{"compound": "Y2AlN3", "space_group": "Pnma, no. 62", "system": "point defect V_N×", "method": "r²SCAN", "change in total supercell magnetisation on introducing a vacancy [μ_B]": 0.00}
{"compound": "NbSbO5", "space_group": "Cc", "system": "neutral O vacancy", "method": "HSE06", "change in total supercell magnetisation on introducing a vacancy [μ_B]": 0.00}
{"compound": "LaGaN", "space_group": "P4/nmm, no. 129", "system": "point defect V_Ga×", "method": "LDA", "change in total supercell magnetisation on introducing a vacancy [μ_B]": 0.00}
{"compound": "Li2FeAlO4", "space_group": "I-4", "system": "neutral O vacancy", "method": "r²SCAN+U", "change in total supercell magnetisation on introducing a vacancy [μ_B]": 0.00}
{"compound": "Pd9Zn3B", "space_group": "P-3m1, no. 164", "system": "point defect V_Zn×", "method": "r²SCAN", "change in total supercell magnetisation on introducing a vacancy [μ_B]": 0.00}
{"compound": "SrLa3W3ReN12", "space_group": "R3", "system": "neutral N vacancy", "method": "r²SCAN", "change in total supercell magnetisation on introducing a vacancy [μ_B]": 0.00}
{"compound": "NiHf(BO3)2", "space_group": "C2/c, no. 15", "system": "point defect V_O×", "method": "r²SCAN+U", "change in total supercell magnetisation on introducing a vacancy [μ_B]": 0.00}
{"compound": "Mg2CoNiIr2", "space_group": "Ama2", "system": "neutral Co vacancy", "method": "r²SCAN", "change in total supercell magnetisation on introducing a vacancy [μ_B]": 2.19}
{"compound": "2H-copper aluminum oxide", "system": "point defect V_O×", "method": "r²SCAN", "change in total supercell magnetisation on introducing a vacancy [μ_B]": 0.00}
{"compound": "K4Ge3Si16B4", "space_group": "P-43n, no. 218", "system": "point defect V_Si×", "method": "r²SCAN", "change in total supercell magnetisation on introducing a vacancy [μ_B]": 0.00}
{"compound": "Ta5NbC6", "space_group": "C2/m, no. 12", "system": "point defect V_C×", "method": "r²SCAN", "change in total supercell magnetisation on introducing a vacancy [μ_B]": 0.00}
{"compound": "W3Ni4Pt2", "space_group": "Cmcm, no. 63", "system": "point defect V_Ni×", "method": "r²SCAN", "change in total supercell magnetisation on introducing a vacancy [μ_B]": 0.00}
{"compound": "In6Se7", "space_group": "P2_1/m, no. 11", "system": "point defect V_In×", "method": "r²SCAN+rVV10", "change in total supercell magnetisation on introducing a vacancy [μ_B]": 0.00}
{"compound": "In12Ga4BiP15", "space_group": "P-4m2, no. 115", "system": "point defect V_In×", "method": "r²SCAN", "change in total supercell magnetisation on introducing a vacancy [μ_B]": 0.31}
{"compound": "NbO(AsO4)", "space_group": "P4/n, no. 85", "system": "point defect V_O×", "method": "HSE06", "change in total supercell magnetisation on introducing a vacancy [μ_B]": 0.00}
{"compound": "CdSiN2", "space_group": "Pna2_1, no. 33", "system": "point defect V_Cd×", "method": "r²SCAN", "change in total supercell magnetisation on introducing a vacancy [μ_B]": 1.94}
{"compound": "MnRh3Ga4", "space_group": "I4/mmm", "system": "neutral Mn vacancy", "method": "r²SCAN", "change in total supercell magnetisation on introducing a vacancy [μ_B]": 3.35}
{"compound": "Zr2Re7N14", "space_group": "Amm2, no. 38", "system": "point defect V_N×", "method": "r²SCAN", "change in total supercell magnetisation on introducing a vacancy [μ_B]": 0.00}
{"compound": "Hf3NiPt2InSnSb", "space_group": "Imm2", "system": "neutral Ni vacancy", "method": "PBEsol", "change in total supercell magnetisation on introducing a vacancy [μ_B]": 0.00}
{"compound": "Cs6Ag3Ta2SbTe12", "space_group": "Fddd, no. 70", "system": "point defect V_Ag×", "method": "r²SCAN+rVV10", "change in total supercell magnetisation on introducing a vacancy [μ_B]": 0.74}
{"compound": "Th3AsN3", "space_group": "R-3", "system": "neutral N vacancy", "method": "r²SCAN", "remark": "unsure", "change in total supercell magnetisation on introducing a vacancy [μ_B]": 0.00}
{"compound": "Sm5Ag2Sb", "space_group": "I4/mcm", "system": "neutral Sb vacancy", "method": "r²SCAN+rVV10", "remark": "4f moments left out", "change in total supercell magnetisation on introducing a vacancy [μ_B]": 0.00}
{"compound": "Li2Mg30Zn8O39", "space_group": "Cmmm, no. 65", "system": "point defect V_O×", "method": "r²SCAN", "change in total supercell magnetisation on introducing a vacancy [μ_B]": 0.00}
{"compound": "MgZn2S3", "space_group": "Cmc2_1, no. 36", "system": "point defect V_Mg×", "method": "r²SCAN", "change in total supercell magnetisation on introducing a vacancy [μ_B]": 2}
{"compound": "RbKTa2Te2O12", "space_group": "Imm2, no. 44", "system": "point defect V_O×", "method": "r²SCAN", "change in total supercell magnetisation on introducing a vacancy [μ_B]": 0.00}
{"compound": "half-Heusler NbIrSn", "system": "point defect V_Ir×", "method": "r²SCAN", "change in total supercell magnetisation on introducing a vacancy [μ_B]": 0.00}
{"compound": "Zr3Ag2Zn2", "space_group": "I4/mmm, no. 139", "system": "point defect V_Zn×", "method": "r²SCAN", "change in total supercell magnetisation on introducing a vacancy [μ_B]": 0.66}
{"compound": "Sc4Ag2GaAl", "space_group": "P4/mmm, no. 123", "system": "point defect V_Ga×", "method": "r²SCAN", "change in total supercell magnetisation on introducing a vacancy [μ_B]": 0.00}
{"compound": "Li2SnV2O6", "space_group": "Pnma, no. 62", "system": "point defect v_V×", "method": "r²SCAN+U", "change in total supercell magnetisation on introducing a vacancy [μ_B]": 3}
{"compound": "Sr4Bi2S7", "space_group": "R-3m", "system": "neutral S vacancy", "method": "HSE06+D3", "change in total supercell magnetisation on introducing a vacancy [μ_B]": 0.00}
{"compound": "titanium pyroarsenate", "space_group": "P2_1/c, no. 14", "system": "point defect V_O×", "method": "HSE06", "change in total supercell magnetisation on introducing a vacancy [μ_B]": 0.00}
{"compound": "SrMo4Re2Se8", "space_group": "P-1, no. 2", "system": "point defect V_Se×", "method": "r²SCAN", "change in total supercell magnetisation on introducing a vacancy [μ_B]": 0.00}